{"formula": "C13H13FN2OS", "sg": "P-1", "xc": "r²SCAN+rVV10", "mean Bader charge (C) [e]": 0.22, "mean Bader charge (H) [e]": 0.13, "mean Bader charge (O) [e]": -1.22, "mean Bader charge (N) [e]": -1.31, "mean Bader charge (S) [e]": -0.05, "mean Bader charge (F) [e]": -0.70}
{"formula": "In3Hf4", "sg": "P6/mmm", "xc": "r²SCAN", "mean Bader charge (Hf) [e]": 0.64, "mean Bader charge (In) [e]": -0.85}
{"formula": "Sn5Rh3Y2", "sg": "Cmc2_1", "xc": "r²SCAN", "mean Bader charge (Y) [e]": 1.67, "mean Bader charge (Rh) [e]": -1.21, "mean Bader charge (Sn) [e]": 0.06}
{"formula": "AgMg5Y", "sg": "Cmcm", "xc": "r²SCAN", "mean Bader charge (Y) [e]": 1.41, "mean Bader charge (Mg) [e]": 0.39, "mean Bader charge (Ag) [e]": -3.36}